With Boltzmann equation in r2SCAN, with Co's mass set to 112.4, we obtain for Zn$_3$CoS$_4$ [I$\bar{4}$2m, no. 121] (temperature: 300, mass of: Co, mass: 112.4) (remark: without scattering by spins) a lattice thermal conductivity along b at 300 K by the Boltzmann equation in r2SCAN, with one element's mass changed of 40.47 W/(m K) and a lattice thermal conductivity along c at 300 K by the Boltzmann equation in r2SCAN, with one element's mass changed of 39.69 W/(m K).
With r2SCAN, we obtain for CaHf$_5$TiTaCo$_7$Sb$_8$ [R3m, no. 160] a bulk modulus of 125 GPa.
With r2SCAN+rVV10, we obtain for the (100) ZnIn$_6$As$_4$Se$_4$ surface [F$\bar{4}$3m, no. 216] (remark: may be polar) a surface energy of 0.82 J/m².
Calculations on AlHfBO5 [C2/c] with r2SCAN yield a formation energy of -3.18 eV per atom.
With r2SCAN+rVV10, we obtain for TlHoTe$_2$ [R$\bar{3}$m, no. 166] a formation energy of -1.23 eV per atom.
With r2SCAN+DMFT at 600 K with no U on the anions, paramagnetic, at long wavelengths, we obtain for Nb$_2$VO$_4$ [Cm, no. 8] (double counting: following, bands: r2scan, kelvin: 600, wavelength: 633) a long-wave refractive index by DMFT of 3.09.
Calculations on Ge$_3$W$_4$Se$_3$S$_8$ [P3, no. 143] with HSE06 yield a theoretical least direct gap of 2.30 eV.
Calculations on beryllium tetraboride [Im$\bar{3}$m, no. 229] with r2SCAN, from the optical spectrum yield a plasma energy of the free electrons of 10.01 eV.
Calculations on barium oxide [F$\bar{4}$3m, no. 216] with r2SCAN yield a net magnetic moment of 0.00 μB per atom.
With r2SCAN, we obtain for AgPt$_3$O$_6$ [Cmmm, no. 65] a volume of 11.7 Å³ per atom.
With r2SCAN, we obtain for tetraindium triselenide [Pnnm, no. 58] a net magnetic moment of 0.00 μB per atom.
Calculations on Cu$_2$Ga$_2$SeS$_3$ [C2, no. 5] with r2SCAN yield a volume of 19.3 Å³ per atom.
With r2SCAN, we obtain for BiMnPtO$_5$ [Pbam, no. 55] a density of 9.12 g/cm³, an energy above competing phases of 44 meV/atom and a cohesive energy of 4.51 eV/atom.
With r2SCAN, we obtain for BONH$_2$ [Pna2$_1$, no. 33] a net magnetic moment of 0.00 μB per atom.
With r2SCAN+rVV10, we obtain for the (10$\bar{1}$4) KRhSe$_2$ surface [R$\bar{3}$m, no. 166] an ionization potential of 4.14 eV.
Calculations on Zn$_2$BeO$_3$ [Imm2, no. 44] with DD-r2SCANH with spin-orbit coupling yield an excess of the least direct gap over the band gap by DD-r2SCANH of 0.00 eV.